Simulation summary

Crystal; Space group; Case; Functional; Remark; Average electron effective mass [mₑ]; expt.
Ba3ZrTi2O9; Pmm2; +2% biaxial strain in the (010) plane; LDA; -; 0.71; -
Ge3ZnS4; R-3m; -; HSE06; -; 0.15; -
La4InGa3O12; P-1; -; r²SCAN; -; 0.51; -
PbZn5S6; P3m1; -; PBEsol; -; 0.85; -
MoWO6; P4mm; ε = -2.4% along [110], all other strain components zero; r²SCAN; doubtful; 0.28; -
brookite TiO2; -; uniaxially strained by +1.5% along [100]; LDA; -; 1.15; unstrained TiO2 (anatase, I41/amd): electron mass 1 m_e (single crystal)
ilmenite-type ZnSiO3; R-3; (10-10) in-plane biaxial strain of +2%, no out-of-plane cell relaxation; HSE06; -; 0.35; -
Ga4P3As; R3m; -; PBEsol; doubtful; 0.16; -
ScCuSe2; R-3m; -; LDA; -; 0.70; -
AgC4N3; Ima2; (010) biaxial strain, ε = -0.8%; rev-vdW-DF2; doubtful; 3.89; -
NaAlSe2; P-3m1; -; PBEsol; -; 0.39; -
Li8Se3SO16; P2; -; r²SCAN; -; 0.79; -
Ca3HfTiO7; I4mm; at p = 16 GPa; r²SCAN; -; 0.65; -
Pb4Mg2Se5Te; P-3m1; (11-20) in-plane biaxial strain of +2.4%, no out-of-plane cell relaxation; PBEsol; -; 0.22; -
SO3; P21/c; uniaxially strained by -2% along [001]; rev-vdW-DF2; -; 0.82; -
tetragonal Zn2TiO4; -; (001) biaxial strain, ε = +1.5%; PBEsol; -; 1.45; -
Pb3Zn3S4Te2; P3m1; -; HSE06; -; 0.98; -
La2GeCl2; R-3m; -; HSE06+D3; -; 0.39; -
In2AlPAs2; P3m1; at p = 1.5 GPa; MS1; -; 0.07; -
La2AlLuO6; Pm; -; PBEsol; -; 0.53; -
CsAlAsH; P3m1; -; LDA; doubtful; 0.19; -
Pd2GeS6; C2/m; -; r2SCAN+D3(BJ); -; 0.75; -
Sr3Hf2S7; I4/mmm; -; r²SCAN; -; 0.27; -
CdZn4Se5; I-4m2; -; optB88-vdW; -; 0.09; -
Ga2BN3; Imm2; at 2.5 GPa; PBEsol; -; 0.30; -
C16H14IN3Se2; P1; -; rVV10; doubtful: the cell isn't fully relaxed; 3.59; -
Pb5ZnSTe5; P3m1; -; r2SCAN-L; -; 0.48; -
KLiSn4Br10; I422; cell parameters taken from KLiSn4I10; optB88-vdW; doubtful; 0.57; -
HfMo2Se8; P-3m1; -; HSE06+D3(BJ); -; 0.66; -
Sc2VPO8; I-4m2; at 6 GPa; LAK; -; 1.65; -
C16H14IN3O2; P1; -; rVV10; doubtful: the cell isn't fully relaxed; 6.50; -
K2PdF3I; Amm2; -; r²SCAN; -; 0.92; -